CuAgAs2O4 [P1] by evGW0@PBEsol → calculated Eg 3.69 eV
DyMnSb2 [P4/nmm] by HSE06 → calculated Eg 0.00 eV
Hf1 N1 Zr2 [Cmc2_1] by v2-sregTM → calculated Eg 0.00 eV
Mo1 O8 V2 [C2/m], at 6 GPa by HSE06 → calculated Eg 0.90 eV
Mo3W3Si2 [R32] by HSE06 → calculated Eg 0.00 eV
Ba1 Cu1 La1 S2 Se1 [Cmcm] by HSE06 → calculated Eg 2.19 eV
O1 Zr3 [R-3c], +3% biaxial strain in the (11-20) plane, other dimensions held by HSE06 → calculated Eg 0.00 eV
Hg1 Li2 S2 Sn1 Te2 [C2], +5.4% shear strain between [010] and [001] by PBEsol → calculated Eg 1.00 eV
Mo2 Re1 S8 V1 [Imm2], +1.2% biaxial strain in the (010) plane by r2SCAN+rVV10 → calculated Eg 0.43 eV
Al2 As3 Na2 [P2_1/c], -2.4% biaxial strain in the (010) plane by HSE06 → calculated Eg 1.87 eV
Ag3 La4 Pd1 [Pmm2], +1.5% biaxial strain in the (001) plane, other dimensions held by HSE06 → calculated Eg 0.00 eV
MnPd5Ni6 [Pmm2] by vdW-DF2 → calculated Eg 0.00 eV